{"formula": "Zn2Ca3As2Se2", "sg": "R-3m", "case": "neutral missing Se atom", "xc": "r2SCAN+rVV10", "change in total supercell magnetisation on introducing a vacancy [μB]": 0.00}
{"formula": "Be13C5N2", "sg": "I-4m2", "xc": "r2SCAN", "average volume per atom [Å³/atom]": 6.8}
{"formula": "Os3AlSi2", "sg": "P-3m1", "xc": "r2SCAN", "shear modulus μ [GPa]": 135, "modulus of elasticity [GPa]": 351}
{"formula": "WCoN2", "sg": "P6_3/mmc", "xc": "r2SCAN", "D_calc [g cm⁻³]": 11.65, "energy relative to competing phases [meV/atom]": 0, "atomisation energy per atom [eV atom⁻¹]": 5.92}
{"formula": "LiMgVO4", "sg": "R-3", "xc": "r2SCAN+U", "D_calc [g cm⁻³]": 2.66}
{"formula": "BAs3N", "sg": "P1", "xc": "HSE06", "calculated Eg (direct) [eV]": 2.05, "calculated band-gap energy (incl. SOC) [eV]": 2.01}
{"formula": "GeSiS3", "sg": "P2_1", "xc": "r2SCAN+rVV10", "calculated Eg (direct) [eV]": 1.98}
{"formula": "Sn3Ni5Li", "sg": "P6_322", "xc": "r2SCAN", "shear modulus μ [GPa]": 51, "modulus of elasticity [GPa]": 137}
{"formula": "BeSiP2", "sg": "I-42d", "case": "(102) surface", "xc": "r2SCAN+rVV10", "γ_surf [J m⁻²]": 1.42}
{"formula": "PrCuS2", "sg": "P21/c", "case": "neutral S vacancy", "xc": "r2SCAN", "remark": "4f moments left out", "change in total supercell magnetisation on introducing a vacancy [μB]": 0.00}
{"formula": "Al2Te2S", "sg": "Cc", "xc": "r2SCAN+rVV10", "formation energy per atom [eV atom⁻¹]": -0.73}
{"formula": "Be10Cd9PbTe20(310) surface", "sg": "I-4", "xc": "r2SCAN+rVV10", "γ_surf [J m⁻²]": 0.42}